| formula | symmetry | system | method | result |
|---|---|---|---|---|
| CsCl-type InPd | - | Al substitutional on Pd (AlPd), sublattice concentration 1/16 | v2-sregTM | density of states within about 0.4 eV of the Fermi level 0.327 states/eV per atom |
| bismuth selenide(0001) | R-3c, rhombohedral | 9.7 Å slab | HSE06 hybrid DFT | ionization potential 5.09 eV |
| V2S | P4/nmm, tetragonal | - | rev-vdW-DF2 | volume 14.0 Å³ per atom |
| Al4GaN5(100) | I-4, tetragonal | 10.4 Å slab | PET-MAD-S 1.6+D3(BJ) (machine-learned potential) | surface energy 4.58 J/m² |